DFT results

[LAK with a full core hole on r2SCAN geometries] non-crystalline InGaZnO4 formed by cooling at 3 kelvin per picosecond, O atom (of a hydroxyl; neighbours In at 2.22 Å (which has 6 O), In at 2.25 Å (6 O), Zn at 2.32 Å (5 O); H at 0.976 Å; 0.98 Å from the defect) at interstitial H (charge +1; as a hydroxyl; nearest metals Zn at 2.3 Å, In at 2.7 Å, In at 2.7 Å, In at 2.8 Å and Zn at 3.0 Å), broadened by 1 eV, energy scale aligned to the experimental peak of ZnO (remark: such values missed their lab check; a learned potential made the glass): O K-edge onset energy (σ = 0.25 Mb) = 533.48 eV, center of mass of the O K-edge XAS spectrum between 528 and 548 eV = 538.99 eV, energy of the 1st of 2 peaks in the oxygen K-edge X-ray absorption spectrum = 535.6 eV, O K-edge absorption peak energy (2nd of 2 peaks) = 539.4 eV